Calculated properties

With DFT (r2SCAN), we obtain for rhombohedral Be3Ti (No. 166) ([11-20] axis strained uniaxially by +2.4%) a calculated E_gap of 0.0 eV.

Calculations on Pd3Cu3Sn2 (R-3m) with LAK yield a calculated E_gap of 0.0 eV.

With PBE0, we obtain for orthorhombic InAlPAs (No. 25) a calculated E_gap of 2.3 eV.

Calculations on orthorhombic lead zirconate titanate 50/50 (No. 25) with PBEsol0 yield a calculated E_gap of 4.0 eV.